Sc6YGa3N10 (Amm2) by vdW-DF-C09 (remark: doubtful: it includes the strain energy of another functional's geometry) → energy relative to the composition-weighted average of Sc3Ga2N5 and Sc3Y2N5 in their I4/mmm forms 42.25 meV atom⁻¹